| Compound | Space group | Case | Functional | Result |
|---|---|---|---|---|
| SrCuInS3 | Cmcm | uniaxially strained by -1.5% along [001], zero transverse strain | HSE06 hybrid DFT | computed E_g 1.6 eV |
| Hf6PtAl2 | P-62m | +1.6% uniaxial strain along [1-100] | r2SCAN meta-GGA | average DOS within approximately ±0.2 eV of the Fermi level 0.730 states/eV per atom; E_strain 2.610 meV atom⁻¹; tension-positive uniaxial stress 2.596 GPa |